First-principles data

At the r²SCAN+rVV10 level, the reaction SiCl2(g) + Cl* → SiCl3* (insertion in a surface bond) at a surface Si atom on Si(001)-(2×1)-Cl surface with the in-plane lattice strained +1.5% from its unstrained value (surface cell area 2.44 nm²) shows a length of the new Si-Si bond in the product of 2.35 Å and a length of the new Si-Cl bond in the product of 2.05 Å.